[LC-ωPBE-D3(BJ)/SMD//B3LYP-D4] aqueous cleavage of the Si-H bond of Si-H at a corner of a ten-atom cage cut from silicon and capped with H, as on a (111) face (a cluster model of silicon) by acid hydrolysis with H3O⁺, 3 further explicit waters, etchant at 1 mol/L, direct path with no adduct (remark: this method missed its lab check; probably too high, as the hydronium must stay beside the bond): Δ‡G at 25 °C (greatest increase from the reactants or any preceding local minimum) = 192.1 kJ mol⁻¹, log10 k (Eyring, per bond, k in s⁻¹, 25 °C, 1 M etchant) = -20.9
[PBE0-D3(BJ)/SMD//B3LYP-D4] HF₂⁻ attack on an InCl₂(H₂O)-OIn(OH)₂(H₂O) cluster representing In₂O₃ with In–O bond rupture in aqueous medium, 3 further explicit waters, etchant at 1 mol/L, an alternative to the lowest path found, a path on which the metal first binds the new group (remark: this method missed its lab check; the metal has fewer neighbors than in many solids, so may react far more easily than its film; the metal may hold too few waters; ωB97M-V's barriers on metals are below measured ones; forms with a further bridge, which can be much lower, were left out): Δ‡G at 25 °C (greatest increase from the reactants or any preceding local minimum) = 41.1 kJ mol⁻¹
[r2SCAN-D4/SMD//B3LYP-D4] the aqueous cleavage of the Si-Si bond of SiH(OSiH3)2-SiH3 (a cluster model of silicon's native oxide) by water (helped by NH3), 3 further explicit waters, etchant at 1 mol/L, an alternative to the lowest path found, associative path (remark: this method missed its lab check): Δ‡G at 25 °C (greatest increase from the reactants or any preceding local minimum) = 49.4 kJ mol⁻¹
[ωB97M-V/C-PCM//B3LYP-D4] cleavage of the Ti-O bond in Ti(OSiH₃)₂(OH)-OSiH₃ (a model cluster for Ti silicate) by aqueous H₃PO₄, 3 further explicit waters, etchant at 1 mol/L, an alternative to the lowest path found, a path on which the metal first binds the new group (remark: this method missed its lab check; rough, as a constrained structure stands in for a saddle; the metal has fewer neighbors than in many solids, so may react far more easily than its film; the metal may hold too few waters; ωB97M-V's barriers on metals are below measured ones; forms with a further bridge, which can be much lower, were left out): Δ‡G at 25 °C (greatest increase from the reactants or any preceding local minimum) = 58.9 kJ mol⁻¹
[LC-ωPBE-D3(BJ)/SMD//B3LYP-D4] OH⁻ attack on Si(SiH₃)₃-H (a cluster representing silicon) with Si–H cleavage in water, 2 further explicit waters, etchant at 1 mol/L, associative path (remark: this method missed its lab check): Δ‡G at 25 °C (greatest increase from the reactants or any preceding local minimum) = 71.7 kJ mol⁻¹, log10 k (Eyring, per bond, k in s⁻¹, 25 °C, 1 M etchant) = 0.2
[r2SCAN-D4/SMD//B3LYP-D4] Ge–H bond oxidation in Ge(GeH₃)₃-H (Ge cluster model) by aqueous ClO⁻, 3 further explicit waters, etchant at 1 mol/L, one-step oxidation (remark: this method missed its lab check; B3LYP-D4 and ωB97M-V disagree, so the saddle may be misplaced; only the oxidant's O transfer was searched, and its Cl transfer may be much faster; ωB97M-V's barriers for Ge and SiGe are far above those from measured etch rates): Δ‡G at 25 °C (greatest increase from the reactants or any preceding local minimum) = 58.5 kJ mol⁻¹, log10 k (Eyring, per bond, k in s⁻¹, 25 °C, 1 M etchant) = 2.5
[PBE0-D3(BJ)/SMD//B3LYP-D4] Ge–Si scission in SiGe by F⁻(aq) with NH₄⁺(aq) (cluster model: GeH(SiH₃)(OH)-SiH₃), 3 further explicit waters, etchant at 1 mol/L, its parts already together, direct path with no adduct (remark: this method missed its lab check; rough, as its top isn't a saddle; ωB97M-V's barriers for Ge and SiGe are far above those from measured etch rates): Δ‡G at 25 °C (greatest increase from the reactants or any preceding local minimum) = 136.2 kJ mol⁻¹, log10 of the Eyring rate constant per bond (s⁻¹) at 25 °C and 1 M preassociated etchant = -11.1
[ωB97M-V/C-PCM//B3LYP-D4] reaction in which H₂SO₅ oxidises the Ge–Ge bond of the germanium model fragment Ge(GeH₃)₂(OH)-GeH₃ in an aqueous medium, 3 further explicit waters, etchant at 1 mol/L, its parts already together, one-step oxidation (remark: this method missed its lab check; B3LYP-D4 and ωB97M-V disagree, so the saddle may be misplaced; probably too high, as this functional overestimates saddles with a long O-O bond; ωB97M-V's barriers for Ge and SiGe are far above those from measured etch rates): Δ‡G at 25 °C (greatest increase from the reactants or any preceding local minimum) = 117.9 kJ mol⁻¹, log10 of the Eyring rate constant per bond (s⁻¹) at 25 °C and 1 M preassociated etchant = -7.9
[LC-ωPBE-D3(BJ)/SMD//B3LYP-D4] aqueous-phase H₂F₃⁻-induced scission of the silicon–oxygen bond in Si(OH)₃-OPO(OH)₂ (a cluster representing phosphorus-doped silica glass), 3 further explicit waters, etchant at 1 mol/L, an alternative to the lowest path found, associative path (remark: this method missed its lab check): Δ‡G at 25 °C (greatest increase from the reactants or any preceding local minimum) = 45.8 kJ mol⁻¹
[PBE0-D3(BJ)/SMD//B3LYP-D4] the aqueous cleavage of the Si-O bond of Si(OSiH3)(OH)2-OSiH3 (a cluster model of SiO2) by acid hydrolysis with H3O⁺, no further explicit waters, etchant at 1 mol/L, associative path (remark: this method missed its lab check; with so few waters the barrier may be far off): Δ‡G at 25 °C (greatest increase from the reactants or any preceding local minimum) = 84.9 kJ mol⁻¹, log10 k (Eyring, per bond, k in s⁻¹, 25 °C, 1 M etchant) = -2.1
[LC-ωPBE-D3(BJ)/SMD//B3LYP-D4] aqueous cleavage of the Si-H bond of Si(OSiH3)2(SiH3)-H (a cluster model of silicon's native oxide) by acid hydrolysis with H3O⁺, 3 further explicit waters, etchant at 1 mol/L, direct path with no adduct (remark: this method missed its lab check; probably too high, as the hydronium must stay beside the bond): Δ‡G at 25 °C (greatest increase from the reactants or any preceding local minimum) = 121.9 kJ mol⁻¹, log10 k (Eyring, per bond, k in s⁻¹, 25 °C, 1 M etchant) = -8.6
[LC-ωPBE-D3(BJ)/SMD//B3LYP-D4] HF₂⁻ attack on an YCl₂(H₂O)-OY(OH)₂(H₂O) cluster representing Y₂O₃ with Y–O bond rupture in aqueous medium, 3 further explicit waters, etchant at 1 mol/L, an alternative to the lowest path found, a path on which the metal first binds the new group (remark: this method missed its lab check; the metal has fewer neighbors than in many solids, so may react far more easily than its film; the metal may hold too few waters; ωB97M-V's barriers on metals are below measured ones; forms with a further bridge, which can be much lower, were left out): Δ‡G at 25 °C (greatest increase from the reactants or any preceding local minimum) = 55.6 kJ mol⁻¹